{"formula": "Br2ISc", "sg": "C2/m, monoclinic", "case": "biaxially strained by +1.2% in the (001) plane", "xc": "HSE06+D3", "maximum first-shell bond length around iodine [Å]": 2.887, "out-of-plane strain ε_⊥ for the (001) orientation [%]": -0.534}